Computed values

Q: What does r²SCAN give for KAlSiO₄ (I-4, tetragonal) (biaxial ε_∥ = -0.5%, (001) plane)?
A: The optical absorption threshold at 10 per micron is 7.360 eV, the reflectance at 589 nm is 4.280 %, the refractive index n (λ = 589 nm) is 1.522, the extinction coefficient κ (λ = 589 nm) is 0.000, the refractive index n (λ = 193 nm) is 1.708 and the extinction coefficient κ (λ = 193 nm) is 0.004.
Experiment gives unstrained KAlSiO4 (kalsilite, P63) a refractive index of 1.54 (at 589 nm, single listed value).

Task: estimate the GGA-PBEsol result for ZnAl2O4 spinel (Fd-3m).
Answer: optical absorption threshold at 10 per micron 5.079 eV, reflectance at 589 nm 9.469 %, refractive index n (λ = 589 nm) 1.889, extinction coefficient κ (λ = 589 nm) 0.000, refractive index n (λ = 193 nm) 2.105 and extinction coefficient κ (λ = 193 nm) 0.267
Experiment gives it a refractive index of 1.805 (gahnite (spinel), at 589 nm, natural mineral).

Q: What does GGA-PBEsol give for LuTiNO2 (Imma)?
A: The optical absorption threshold at 10 per micron is 1.643 eV, the reflectance at 589 nm is 30.56 %, the refractive index n (λ = 589 nm) is 3.256, the extinction coefficient κ (λ = 589 nm) is 0.800, the refractive index n (λ = 193 nm) is 2.454 and the extinction coefficient κ (λ = 193 nm) is 1.605.

Task: estimate the RS-DDH result for ScWN₃ (Pmc2₁, orthorhombic).
Answer: optical absorption threshold at 10 per micron 2.953 eV, reflectance at 589 nm 30.77 %, refractive index n (λ = 589 nm) 3.491, extinction coefficient κ (λ = 589 nm) 0.000, refractive index n (λ = 193 nm) 2.328 and extinction coefficient κ (λ = 193 nm) 2.141

Q: What does r²SCAN give for Cs₆OSe₂ (P-3m1, trigonal) (under 0.5 GPa pressure)?
A: The optical absorption threshold at 10 per micron is 2.995 eV, the reflectance at 589 nm is 14.62 %, the refractive index n (λ = 589 nm) is 2.238, the extinction coefficient κ (λ = 589 nm) is 0.000, the refractive index n (λ = 193 nm) is 1.444 and the extinction coefficient κ (λ = 193 nm) is 0.794.

Q: What does HSE give for TlSe-type InTe (+2.4% [001] uniaxial strain, lateral dimensions fixed)?
A: The optical absorption threshold at 10 per micron is 1.946 eV, the reflectance at 589 nm is 39.08 %, the refractive index n (λ = 589 nm) is 4.255, the extinction coefficient κ (λ = 589 nm) is 0.568, the refractive index n (λ = 193 nm) is 1.116 and the extinction coefficient κ (λ = 193 nm) is 2.196.

Task: estimate the r²SCAN result for BaAl₂TiO₆ (R-3, rhombohedral).
Answer: optical absorption threshold at 10 per micron 4.040 eV, reflectance at 589 nm 10.43 %, refractive index n (λ = 589 nm) 1.954, extinction coefficient κ (λ = 589 nm) 0.000, refractive index n (λ = 193 nm) 2.174 and extinction coefficient κ (λ = 193 nm) 0.409

Q: What does DSH give for KBiSn₂O₆ (R3, rhombohedral) (constrained to the KBiTi₂O₆ lattice)?
A: The optical absorption threshold at 10 per micron is 6.168 eV, the reflectance at 589 nm is 10.68 %, the refractive index n (λ = 589 nm) is 1.971, the extinction coefficient κ (λ = 589 nm) is 0.000, the refractive index n (λ = 193 nm) is 2.803 and the extinction coefficient κ (λ = 193 nm) is 0.267.

Q: What does PBE0 give for InAl₅SbAs₅ (P3m1, trigonal) (under 4 GPa pressure)?
A: The optical absorption threshold at 10 per micron is 3.811 eV, the reflectance at 589 nm is 24.89 %, the refractive index n (λ = 589 nm) is 2.991, the extinction coefficient κ (λ = 589 nm) is 0.001, the refractive index n (λ = 193 nm) is 2.212 and the extinction coefficient κ (λ = 193 nm) is 2.993.

Q: What does HSE give for BaSF6 (C2)?
A: The optical absorption threshold at 10 per micron is 6.050 eV, the reflectance at 589 nm is 5.329 %, the refractive index n (λ = 589 nm) is 1.600, the extinction coefficient κ (λ = 589 nm) is 0.000, the refractive index n (λ = 193 nm) is 1.554 and the extinction coefficient κ (λ = 193 nm) is 1.090.

Q: What does GGA-PBEsol give for RbVBr6 (F-43m) (on the lattice of CsVBr6)?
A: The optical absorption threshold at 10 per micron is 0.788 eV, the reflectance at 589 nm is 4.810 %, the refractive index n (λ = 589 nm) is 1.556, the extinction coefficient κ (λ = 589 nm) is 0.072, the refractive index n (λ = 193 nm) is 1.766 and the extinction coefficient κ (λ = 193 nm) is 0.145.

Task: estimate the HSE result for Co₂CrGaO₆ (R3, rhombohedral) (biaxial ε_∥ = -1.6%, (0001) plane).
Answer: optical absorption threshold at 10 per micron 2.905 eV, reflectance at 589 nm 30.63 %, refractive index n (λ = 589 nm) 3.478, extinction coefficient κ (λ = 589 nm) 0.000, refractive index n (λ = 193 nm) 1.989 and extinction coefficient κ (λ = 193 nm) 1.282